DFT results

Formula  System  Functional  Remark  Result
baddeleyite-type hafnium oxide  scandium-on-hafnium substitution complexed with a tungsten-on-hafnium substitution, charge -1, spin 1, about C1 symmetry, nucleus: O with 3 Hf at 2.13 to 2.26 Å and 1 W at 2.16 Å, 2.16 Å from the atom with the most spin  r2SCAN on HSE06 geometries  in a test radical the isotropic part was over 25% off the all-electron value  isotropic part of the ¹⁷O hyperfine tensor -3.19 MHz; axial component of the ¹⁷O hyperfine tensor, (A∥ − A_iso)/2 -2.41 MHz
θ-alumina  nitrogen-on-oxygen substitution complexed with the aluminum vacancy, charge +1, spin 1/2, on the Al site with 4 O at a mean 1.77 Å and the O site with 3 Al at a mean 1.83 Å, about C1 symmetry, nucleus: O with 1 N at 1.20 Å and 2 Al at 2.00 to 2.07 Å, 1.2 Å from the atom with the most spin  PBEsol on HSE06 geometries  -  isotropic part of the ¹⁷O hyperfine tensor 2.39 MHz; axial component of the ¹⁷O hyperfine tensor, (A∥ − A_iso)/2 -30.9 MHz; local spin population from Voronoi analysis 0.170 electrons